DFT results

r2SCAN with half a core hole gives an O atom (neighbours Ga at 1.85 Å (which has 4 O), In at 2.06 Å (5 O), In at 2.14 Å (6 O)) in a-InGaZnO₄ (cooling rate 270 K/ps) (defect-free, quenched sample 5, 1 eV broadening, energy scale calibrated to ZnO's measured peak) (remark: such values missed their lab check; a learned potential made the glass) an O K-edge absorption threshold (taken at a cross-section of 0.25 Mb) of 531.80 eV, a spectral centroid Ec of the oxygen K-edge absorption in the range 528 to 548 eV of 538.86 eV, an E_peak (O K-edge XAS, peak 1 of 3) of 534.4 eV, an E_peak (O K-edge XAS, 2nd of 3 peaks) of 540.3 eV and an O K-edge photoabsorption peak location (no. 3 of 3) of 544.9 eV.

r2SCAN with a full core hole predicts that an O atom (neighbours Ga at 1.90 Å (which has 3 O), In at 2.15 Å (6 O), In at 2.20 Å (5 O); 3.25 Å from the defect) at an O vacancy (charge 0; the missing O was bonded to 2 Ga and 1 Zn; nearest metals Ga at 1.6 Å, Ga at 1.7 Å, Zn at 2.7 Å, Ga at 3.4 Å and Zn at 3.5 Å) in amorphous In-Ga-Zn-O (In:Ga:Zn = 2:3:1) (1 eV broadening, energy scale calibrated to ZnO's measured peak) (remark: such values missed their lab check; a learned potential made the glass) has an O K-edge absorption threshold (taken at a cross-section of 0.25 Mb) of 531.41 eV, a spectral centroid Ec of the oxygen K-edge absorption in the range 528 to 548 eV of 538.21 eV, an E_peak (O K-edge XAS, peak 1 of 3) of 533.4 eV, an E_peak (O K-edge XAS, 2nd of 3 peaks) of 536.2 eV and an O K-edge photoabsorption peak location (no. 3 of 3) of 542.6 eV.

r2SCAN with half a core hole gives an O atom (of a hydroxyl; neighbours Zn at 1.97 Å (which has 4 O), Zn at 2.00 Å (4 O), Zn at 2.38 Å (4 O); H at 0.982 Å; 0.98 Å from the defect) at interstitial H (charge +1; as a hydroxyl; nearest metals Zn at 2.3 Å, Zn at 2.4 Å, Ga at 2.8 Å, Zn at 3.1 Å and Ga at 3.2 Å) in amorphous In-Ga-Zn oxide (In:Ga:Zn = 1:1:2) (1 eV broadening, energy scale calibrated to ZnO's measured peak) (remark: such values missed their lab check; a learned potential made the glass) an O K-edge absorption threshold (taken at a cross-section of 0.25 Mb) of 533.41 eV, a spectral centroid Ec of the oxygen K-edge absorption in the range 528 to 548 eV of 540.20 eV, an E_peak (O K-edge XAS, peak 1 of 3) of 539.2 eV, an E_peak (O K-edge XAS, 2nd of 3 peaks) of 541.3 eV and an O K-edge photoabsorption peak location (no. 3 of 3) of 547.3 eV.

r2SCAN with a full core hole gives the mean spectrum of 8 random O atoms in amorphous In-Ga-Zn-O (In:Ga:Zn = 3:2:1) (defect-free, quenched sample 1, 1 eV broadening, energy scale calibrated to ZnO's measured peak) (remark: such values missed their lab check; a learned potential made the glass) an O K-edge absorption threshold (taken at a cross-section of 0.25 Mb) of 531.58 eV, a spectral centroid Ec of the oxygen K-edge absorption in the range 528 to 548 eV of 538.50 eV, an E_peak (O K-edge XAS, peak 1 of 2) of 533.6 eV and an E_peak (O K-edge XAS, 2nd of 2 peaks) of 537.1 eV.

r2SCAN with a full core hole predicts that an O atom (neighbours Zn at 2.04 Å (which has 4 O), In at 2.17 Å (5 O), In at 2.18 Å (5 O), In at 2.50 Å (5 O); 2.21 Å from the defect) at an O vacancy (charge +2; the missing O was bonded to 3 In and 1 Zn; nearest metals Zn at 2.1 Å, In at 2.4 Å, In at 2.5 Å, In at 3.0 Å and Zn at 3.7 Å) in amorphous In-Zn oxide (In:Zn = 2:1) (1 eV broadening, energy scale calibrated to ZnO's measured peak) (remark: such values missed their lab check; a learned potential made the glass; includes a lasting rearrangement of the glass) has an O K-edge absorption threshold (taken at a cross-section of 0.25 Mb) of 531.03 eV, a spectral centroid Ec of the oxygen K-edge absorption in the range 528 to 548 eV of 537.97 eV, an E_peak (O K-edge XAS, peak 1 of 3) of 532.3 eV, an E_peak (O K-edge XAS, 2nd of 3 peaks) of 534.9 eV and an O K-edge photoabsorption peak location (no. 3 of 3) of 538.5 eV.

r2SCAN with a full core hole gives an O atom (neighbours In at 2.15 Å (which has 5 O), In at 2.17 Å (6 O), In at 2.18 Å (5 O), Zn at 2.24 Å (5 O)) in amorphous oxide of In and Zn in the atomic ratio 5:1 (defect-free, quenched sample 1, 1 eV broadening, energy scale calibrated to ZnO's measured peak) (remark: such values missed their lab check; a learned potential made the glass) an O K-edge absorption threshold (taken at a cross-section of 0.25 Mb) of 531.55 eV, a spectral centroid Ec of the oxygen K-edge absorption in the range 528 to 548 eV of 537.96 eV, an E_peak (O K-edge XAS, peak 1 of 3) of 533.7 eV, an E_peak (O K-edge XAS, 2nd of 3 peaks) of 537.0 eV and an O K-edge photoabsorption peak location (no. 3 of 3) of 539.6 eV.

r2SCAN with half a core hole gives an O atom (neighbours Ga at 1.83 Å (which has 4 O), Ga at 1.92 Å (5 O), Zn at 1.93 Å (5 O)) in amorphous oxide of Ga and Zn in the atomic ratio 1:1 (defect-free, quenched sample 1, 1 eV broadening, energy scale calibrated to ZnO's measured peak) (remark: such values missed their lab check; a learned potential made the glass) an O K-edge absorption threshold (taken at a cross-section of 0.25 Mb) of 532.64 eV, a spectral centroid Ec of the oxygen K-edge absorption in the range 528 to 548 eV of 539.35 eV, an E_peak (O K-edge XAS, peak 1 of 4) of 535.1 eV, an E_peak (O K-edge XAS, 2nd of 4 peaks) of 537.0 eV, an O K-edge photoabsorption peak location (no. 3 of 4) of 539.5 eV and a X-ray absorption peak energy Ep (O K edge, 4th of 4 peaks) of 543.8 eV.

r2SCAN with a full core hole gives an O atom (neighbours Ga at 1.88 Å (which has 5 O), In at 2.11 Å (6 O), In at 2.14 Å (6 O), In at 2.43 Å (6 O)) in amorphous oxide of In and Ga in the atomic ratio 1:2 (defect-free, quenched sample 4, 1 eV broadening, energy scale calibrated to ZnO's measured peak) (remark: such values missed their lab check; a learned potential made the glass) an O K-edge absorption threshold (taken at a cross-section of 0.25 Mb) of 532.58 eV, a spectral centroid Ec of the oxygen K-edge absorption in the range 528 to 548 eV of 538.50 eV, an E_peak (O K-edge XAS, peak 1 of 4) of 534.4 eV, an E_peak (O K-edge XAS, 2nd of 4 peaks) of 537.4 eV, an O K-edge photoabsorption peak location (no. 3 of 4) of 540.1 eV and a X-ray absorption peak energy Ep (O K edge, 4th of 4 peaks) of 542.4 eV.

LAK with a full core hole on r2SCAN geometries predicts that a random O atom in amorphous oxide of In and Zn in the atomic ratio 1:3 (defect-free) (remark: such values missed their lab check; a learned potential made the glass) has a 56-site average of the O K-shell photoabsorption threshold Eth (0.25 Mb crossing, 1 eV smearing, calibrated to the experimental ZnO peak position) of 531.80 eV, a minimum O K-edge absorption onset over 56 sites (cross-section threshold 0.25 Mb, 1 eV broadening, calibrated to the measured ZnO peak) of 530.79 eV, an O K-edge XANES onset energy (maximum across 56 sites, 0.25 Mb cross-section criterion, 1 eV broadening, energy scale aligned with the measured ZnO peak) of 532.62 eV, a 1σ(E_onset) for O K-edge absorption over 56 sites of 0.33 eV, an average O K-edge NEXAFS onset energy (13 sites each bonded to 2 In and 2 Zn, 0.25 Mb cross-section criterion, 1 eV broadening, aligned using the experimental ZnO peak) of 531.71 eV and an average O K-edge NEXAFS onset energy (4 sites each bonded to 3 In and 1 Zn, 0.25 Mb cross-section criterion, 1 eV broadening, aligned using the experimental ZnO peak) of 531.67 eV.

r2SCAN with a full core hole gives an O atom (neighbours Ga at 1.81 Å (which has 5 O), Ga at 1.91 Å (5 O), Zn at 1.94 Å (5 O)) in amorphous In-Ga-Zn-O (In:Ga:Zn = 1:4:1) (defect-free, quenched sample 4, 1 eV broadening, energy scale calibrated to ZnO's measured peak) (remark: such values missed their lab check; a learned potential made the glass) an O K-edge absorption threshold (taken at a cross-section of 0.25 Mb) of 532.65 eV, a spectral centroid Ec of the oxygen K-edge absorption in the range 528 to 548 eV of 538.61 eV, an E_peak (O K-edge XAS, peak 1 of 3) of 534.0 eV, an E_peak (O K-edge XAS, 2nd of 3 peaks) of 537.0 eV and an O K-edge photoabsorption peak location (no. 3 of 3) of 540.5 eV.

LAK with a full core hole on r2SCAN geometries gives an O atom (neighbours Zn at 1.93 Å (which has 4 O), Zn at 1.98 Å (4 O), In at 2.02 Å (5 O), Zn at 2.18 Å (5 O)) in amorphous oxide of In and Zn in the atomic ratio 1:2 (defect-free, quenched sample 5, 1 eV broadening, energy scale calibrated to ZnO's measured peak) (remark: such values missed their lab check; a learned potential made the glass) an O K-edge absorption threshold (taken at a cross-section of 0.25 Mb) of 531.55 eV, a spectral centroid Ec of the oxygen K-edge absorption in the range 528 to 548 eV of 538.66 eV, an E_peak (O K-edge XAS, peak 1 of 2) of 534.2 eV and an E_peak (O K-edge XAS, 2nd of 2 peaks) of 537.9 eV.

r2SCAN with a full core hole predicts that an O atom (neighbours Ga at 1.83 Å (which has 4 O), Ga at 1.85 Å (4 O), Zn at 2.36 Å (5 O)) in amorphous In-Ga-Zn-O (In:Ga:Zn = 1:3:6) (defect-free, quenched sample 5, 1 eV broadening, energy scale calibrated to ZnO's measured peak) (remark: such values missed their lab check; a learned potential made the glass) has an O K-edge absorption threshold (taken at a cross-section of 0.25 Mb) of 531.87 eV, a spectral centroid Ec of the oxygen K-edge absorption in the range 528 to 548 eV of 538.23 eV, an E_peak (O K-edge XAS, peak 1 of 3) of 534.4 eV, an E_peak (O K-edge XAS, 2nd of 3 peaks) of 541.4 eV and an O K-edge photoabsorption peak location (no. 3 of 3) of 544.8 eV.